We ran r2SCAN on orthorhombic HoNiGe2 [Cmcm] and found that its bulk modulus is 113 GPa.

When Zr4IrAg [P4/mmm] is calculated with r2SCAN, the bulk modulus is 127 GPa.

We ran r2SCAN+rVV10 on monoclinic C14H10CuN6O4 [Cc] and found that its bulk modulus is 20 GPa.

When trigonal Mg2Ir3Sn [P-3m1] is calculated with r2SCAN, the bulk modulus is 185 GPa.

When BaPdAuGe2 [P4/nmm] is calculated with r2SCAN, the bulk modulus is 81 GPa.

We ran r2SCAN+rVV10 on CaAl2Si2-type BaMg2As2 [P-3m1] and found that its bulk modulus is 51 GPa.

We ran r2SCAN on tetragonal Ti4CrSb2 [I4/mcm] and found that its bulk modulus is 77 GPa.

We ran r2SCAN on Hf2Ta2Rh [I4/mmm] and found that its bulk modulus is 172 GPa.

When tetragonal NdMgSi2 [I4_1/amd] is calculated with r2SCAN, the bulk modulus is 78 GPa.

When monoclinic Sr2Ru2As2N [C2/m] is calculated with r2SCAN, the bulk modulus is 82 GPa.

We ran r2SCAN+U on cubic Tm2Mn2O7 [Fd-3m] and found that its bulk modulus is 217 GPa.

We ran r2SCAN on tetragonal ScPd7Ga2 [I4/mmm] and found that its bulk modulus is 151 GPa.

When tetragonal SrRhIrGe2 [I-4m2] is calculated with r2SCAN, the bulk modulus is 97 GPa.

When hexagonal Ca3IrAl3Si2 [P-62m] is calculated with r2SCAN, the bulk modulus is 80 GPa.

We ran r2SCAN on Ni2GaGe3 [C2221] and found that its bulk modulus is 127 GPa.

When orthorhombic Mg4PdGa3 [Pmm2] is calculated with r2SCAN, the bulk modulus is 61 GPa.

When Ba2AgSn [Fm-3m] is calculated with r2SCAN, the bulk modulus is 28 GPa.

We ran r2SCAN+rVV10 on tetragonal Sr4GaBi4 [P4_2/nmc] and found that its bulk modulus is 34 GPa.

When tetragonal Y5GaS4 [I4/m] is calculated with r2SCAN, the bulk modulus is 86 GPa.

When orthorhombic NbCoAs [Pnma] is calculated with r2SCAN, the bulk modulus is 213 GPa.

We ran r2SCAN on ZrNiGa2 [I4mm] and found that its bulk modulus is 143 GPa.

When orthorhombic Sc2Ni2Ge3 [Cmcm] is calculated with r2SCAN, the bulk modulus is 126 GPa.

When β-YbPdSn is calculated with r2SCAN, the bulk modulus is 84 GPa.

We ran r2SCAN on orthorhombic Sc2Ni3Si5 [Ibam] and found that its bulk modulus is 153 GPa.

We ran r2SCAN on orthorhombic Ca4PdAu3 [Pmm2] and found that its bulk modulus is 53 GPa.

We ran r2SCAN on hexagonal tin [P6/mmm] and found that its bulk modulus is 54 GPa. As measured, Sn (tetragonal, I41/amd) has a bulk modulus of 58 GPa (298 K).

When rhombohedral Sc8C3OSe3 [R-3m] is calculated with r2SCAN, the bulk modulus is 115 GPa.

We ran r2SCAN on tetragonal SrMg2Au2 [I4/mmm] and found that its bulk modulus is 57 GPa.

When tetragonal Sr2Zn5Ge3 [P4mm] is calculated with r2SCAN, the bulk modulus is 65 GPa.

We ran r2SCAN+rVV10 on hexagonal RbPbAs [P6_3mc] and found that its bulk modulus is 26 GPa.

We ran r2SCAN+rVV10 on monoclinic C4H9CuNO3 [P2_1/c] and found that its bulk modulus is 20 GPa.

When cubic Ba3Zn4Al4 [I-43m] is calculated with r2SCAN, the bulk modulus is 43 GPa.